Calculations on ReRh in Pmma with r2SCAN yield a spin polarisation of the current, negative for the minority spin of 0.00 %, a lowest plasma frequency of any direction of 4.28 eV, a highest plasma frequency of any direction of 7.06 eV, a resistivity times mean free path of 8.6 10⁻¹⁶ Ω m², a resistivity times mean free path, along the best axis of 6.1 10⁻¹⁶ Ω m² and a resistivity times mean free path, along the worst axis of 15.1 10⁻¹⁶ Ω m².
Calculations on interstitial H in HfGaSb in P4/nmm with r²SCAN+rVV10 yield a binding energy of one added H atom of 0.28 eV, a volume that one added H atom takes up of 1.9 Å³ and a change of the cell's net moment with one H atom added of 0.00 μB.
With r2SCAN, we obtain for a (010)-oriented Ba2 P2 Zn1 surface in Ibam, orthorhombic a surface energy of 0.52 J/m2.
With r²SCAN+rVV10, we obtain for Mg2ThTe4 in Pnma a shear modulus of 22 GPa and a Young's modulus of 58 GPa.
With r2SCAN, we obtain for a neutral O vacancy in SrCaPb2O6 in Pmn21 (O-rich) a formation energy of 2.00 eV.
With r²SCAN+rVV10, we obtain for KPtGa4Ge2 in P4/mmm a shear modulus of 16 GPa and a Young's modulus of 44 GPa.
With G₀W₀@r²SCAN, before the exciton, we obtain for H₈Si₁₂C₄O₂₃F₂ in P1, triclinic a computed band gap by G0W0, before the exciton of 8.11 eV.
Calculations on La2MgZrO6 in P21/c with r2SCAN yield a density of 6.13 g/cm³, an energy above competing phases of 4 meV/atom and a cohesive energy of 6.83 eV/atom.
With r2SCAN, we obtain for B2 Ca3 N4 in Pm3̄m, cubic a bulk modulus of 89 GPa.
Calculations on BaSc12Al6N9 in P-31m with r2SCAN yield a net magnetic moment of 0.00 μB/atom.
Calculations on O12 P2 Si1 Sn3 in P1, triclinic with r2SCAN yield a density of 4.33 g/cm³, an energy above competing phases of 43 meV/atom and a cohesive energy of 5.27 eV/atom.
With r2SCAN, we obtain for Ag1 O6 Sb2 in Imma, orthorhombic a shear modulus of 61 GPa and a Young's modulus of 157 GPa.
Calculations on GeWO4 in P21/c with r2SCAN yield a formation energy of -1.91 eV/atom.
Calculations on Ir1 K7 La1 O24 Ta7 in R3m, rhombohedral with r²SCANh yield a computed band gap with spin-orbit coupling of 1.32 eV, a density of 7.41 g/cm³ and an energy above competing phases of 2 meV/atom.
Calculations on Bi1 Nb6 Te1 in P4mm, tetragonal with r2SCAN yield a net magnetic moment of 0.00 μB/atom.
With r2SCAN, we obtain for Bi1 Cu2 O8 Rb1 Sr4 in P1̄, triclinic a shear modulus of 31 GPa and a Young's modulus of 77 GPa.
Calculations on As3 Cs5 O10 in C2/c, monoclinic with HSE06 yield a computed band gap of 5.40 eV.
Calculations on Al2 Bi2 K1 Ru6 Ti6 in Amm2, orthorhombic with r2SCAN yield a net magnetic moment of 0.00 μB/atom.
Calculations on CdZnSn2O6 in P-1 with HSEsol yield a computed band gap of 3.11 eV.
Calculations on Ni13 Pt3 Sc6 Si7 in R3m, rhombohedral with r2SCAN yield a shear modulus of 87 GPa and a Young's modulus of 225 GPa.
Calculations on ZnInGa2As3Te in Pmn21 with r²SCAN+rVV10 yield a bulk modulus of 64 GPa.
With r2SCAN, we obtain for Hf1 Mg1 Sc2 Se6 in R3, rhombohedral a shear modulus of 34 GPa and a Young's modulus of 87 GPa.
Measurements on Al2 Cu3 (δ) find a density of 6.25 g/cm³. With r2SCAN, we obtain for Al2 Cu3 in Cmcm, orthorhombic a density of 6.48 g/cm³, an energy above competing phases of 3 meV/atom, a cohesive energy of 4.01 eV/atom and a states at Fermi level of 0.21 per eV per atom.
With r²SCAN+rVV10, we obtain for Bi4 K1 Pt1 Rh3 Sr1 in P1̄, triclinic a density of 10.08 g/cm³, an energy above competing phases of 82 meV/atom, a cohesive energy of 4.02 eV/atom and a states at Fermi level of 0.52 per eV per atom.